InSc6N7 [I4/mmm], substitutional carbon impurity at the nitrogen site (C_N) (site 3 of 4), 7.14% C doping | r2SCAN | a-axis lattice constant: 3.204 angstrom | lattice constant c: 31.83 angstrom | average distance from the dopant site to its 6 nearest neighbors: 2.276 angstrom | change in average atomic volume: 0.828 %
Pt3Se4 [R-3m], substitutional iodine impurity at the selenium site (I_Se) (site 2 of 2), 1 in every 16 substituted | r2SCAN+rVV10 | a-axis lattice constant: 3.756 angstrom | lattice constant c: 35.21 angstrom | average distance from the dopant site to its 3 nearest neighbors: 2.641 angstrom | change in average atomic volume: 2.501 %
VNb2Ta4C7 [R3m], substitutional silicon impurity at the carbon site (Si_C) (site 6 of 7), 14.3% Si doping | r2SCAN | a-axis lattice constant: 3.127 angstrom | lattice constant c: 58.08 angstrom | average distance from the dopant site to its 6 nearest neighbors: 2.805 angstrom | change in average atomic volume: 7.819 %
Zn3La5 [P4/mmm] | r2SCAN | a-axis lattice constant: 3.833 angstrom | lattice constant c: 15.84 angstrom
Ag3Te [Pm-3m] | r2SCAN | a-axis lattice constant: 4.317 angstrom
MgZrGa6 [P4/mmm] | r2SCAN | a-axis lattice constant: 5.846 angstrom | lattice constant c: 4.022 angstrom
AlCuSTe [Cc], substitutional chlorine impurity at the tellurium site (Cl_Te), 1 in every 8 substituted | r2SCAN | a-axis lattice constant: 8.050 angstrom | unit-cell parameter b: 7.969 angstrom | lattice constant c: 6.831 angstrom | average distance from the dopant site to its 4 nearest neighbors: 2.899 angstrom | change in average atomic volume: -0.123 %
Hf5Te4 [I4/m], substitutional yttrium impurity at the hafnium site (Y_Hf) (12-fold site), 6.67% Y doping | r2SCAN | a-axis lattice constant: 10.87 angstrom | lattice constant c: 3.742 angstrom | average distance from the dopant site to its 12 nearest neighbors: 3.185 angstrom | change in average atomic volume: 1.520 %
LaYMn4Si4 [P4/mmm] | r2SCAN | a-axis lattice constant: 3.934 angstrom | lattice constant c: 10.73 angstrom
IrAcH6 [R-3m] | PBEsol | a-axis lattice constant: 4.760 angstrom | lattice constant c: 11.91 angstrom
Pt2EuSi2 [C2/m], substitutional arsenic impurity at the silicon site (As_Si), 1 in every 12 substituted | PBEsol | a-axis lattice constant: 5.596 angstrom | unit-cell parameter b: 9.950 angstrom | lattice constant c: 4.206 angstrom | average distance from the dopant site to its 5 nearest neighbors: 2.579 angstrom | change in average atomic volume: 0.843 %
NiPdK2H6 [P-3m1], substitutional iron impurity at the nickel site (Fe_Ni), 1 in every 6 substituted | r2SCAN | a-axis lattice constant: 5.618 angstrom | lattice constant c: 4.978 angstrom | average distance from the dopant site to its 6 nearest neighbors: 1.656 angstrom | change in average atomic volume: 0.319 %
Zn4HgSeTe4 [R3m] | r2SCAN | a-axis lattice constant: 4.322 angstrom | lattice constant c: 53.16 angstrom
Al3Pd4La2Si [P-4m2] | r2SCAN | a-axis lattice constant: 4.391 angstrom | lattice constant c: 10.05 angstrom
Zn4SSe3 [P3m1] | r2SCAN | a-axis lattice constant: 3.951 angstrom | lattice constant c: 12.98 angstrom
Ni3Co2Fe3 [P4mm], substitutional manganese impurity at the iron site (Mn_Fe) (site 1 of 3), 16.7% Mn doping | PBEsol (remark: doubtful) | a-axis lattice constant: 2.456 angstrom | lattice constant c: 14.04 angstrom | average distance from the dopant site to its 12 nearest neighbors: 2.462 angstrom | change in average atomic volume: -0.886 %
Ti4Mg2CN [P-3m1], substitutional boron impurity at the carbon site (B_C), 1 in every 4 substituted | r2SCAN | a-axis lattice constant: 3.084 angstrom | lattice constant c: 14.75 angstrom | average distance from the dopant site to its 6 nearest neighbors: 2.158 angstrom | change in average atomic volume: 0.979 %
HfSnTe4 [P3m1], In substituting for Sn, 1 in 4 | r2SCAN+D3(BJ) | a-axis lattice constant: 4.022 angstrom | lattice constant c: 13.74 angstrom | average distance from the dopant site to its 6 nearest neighbors: 2.938 angstrom | change in average atomic volume: -0.369 %
Zn6Hg2S5Se3 [R3m] | r2SCAN | a-axis lattice constant: 3.953 angstrom | lattice constant c: 78.83 angstrom
In2Ge2O7 [Fd-3m], substitutional rhenium impurity at the indium site (Re_In), 1 in every 8 substituted | r2SCAN | a-axis lattice constant: 9.714 angstrom | average distance from the dopant site to its 2 nearest neighbors: 2.099 angstrom | change in average atomic volume: -0.767 %
TiBaO3 [Amm2], substitutional arsenic impurity at the oxygen site (As_O) (next to 2 Ti), 1 in every 24 substituted | HSE06 (remark: doubtful: the cells may differ in a second way, such as a distortion that only some of them made, so their differences needn't come from the stated change) | a-axis lattice constant: 4.042 angstrom | unit-cell parameter b: 5.802 angstrom | lattice constant c: 5.890 angstrom
Ti2CoZn [P4/mmm] | r2SCAN | a-axis lattice constant: 3.013 angstrom | lattice constant c: 6.177 angstrom
CoRuSc2 [P4/mmm], substitutional nickel impurity at the cobalt site (Ni_Co), 1 in every 8 substituted | r2SCAN | a-axis lattice constant: 3.161 angstrom | lattice constant c: 6.266 angstrom | average distance from the dopant site to its 8 nearest neighbors: 2.740 angstrom | change in average atomic volume: 0.271 %
TeSe3O [P1], As substituting for Se (site 4 of 6), 1 in 18 | r2SCAN | a-axis lattice constant: 4.391 angstrom | unit-cell parameter b: 6.271 angstrom | lattice constant c: 10.14 angstrom | average distance from the dopant site to its 2 nearest neighbors: 2.591 angstrom | change in average atomic volume: -3.796 %
TaRbSBr4 [C2] | r2SCAN+D3(BJ) | a-axis lattice constant: 12.07 angstrom | unit-cell parameter b: 5.208 angstrom | lattice constant c: 7.336 angstrom
Mo2Ir3Rh3 [P-6m2] | r2SCAN | a-axis lattice constant: 5.481 angstrom | lattice constant c: 4.365 angstrom
In2TlRbI4 [P2/m] | PBEsol | a-axis lattice constant: 8.519 angstrom | unit-cell parameter b: 4.914 angstrom | lattice constant c: 8.524 angstrom | calculated density: 5.067 g cm⁻³ | average nearest-neighbor distance: 3.442 angstrom | conventional unit cell angle β: 109.4 degrees
Sn4Ge3Si5 [Pm] | r2SCAN | a-axis lattice constant: 7.220 angstrom | unit-cell parameter b: 4.135 angstrom | lattice constant c: 10.20 angstrom
Sc4CN [C2/m] | r2SCAN | a-axis lattice constant: 10.98 angstrom | unit-cell parameter b: 3.276 angstrom | lattice constant c: 5.664 angstrom | calculated density: 3.405 g cm⁻³ | average nearest-neighbor distance: 2.248 angstrom | conventional unit cell angle β: 99.91 degrees
SnSi2 [P2/m] | r2SCAN | a-axis lattice constant: 7.133 angstrom | unit-cell parameter b: 4.118 angstrom | lattice constant c: 10.06 angstrom
In3Ag2Au3 [P63/mcm] | r2SCAN | a-axis lattice constant: 8.101 angstrom | lattice constant c: 5.781 angstrom | calculated density: 11.64 g cm⁻³ | average nearest-neighbor distance: 2.759 angstrom | minimum nearest-neighbour distance: 2.715 angstrom
AlTaB [C2/c], substitutional carbon impurity at the boron site (C_B), 1 in every 10 substituted | r2SCAN | a-axis lattice constant: 3.303 angstrom | unit-cell parameter b: 14.60 angstrom | lattice constant c: 3.077 angstrom | average distance from the dopant site to its 2 nearest neighbors: 1.731 angstrom | change in average atomic volume: -0.586 %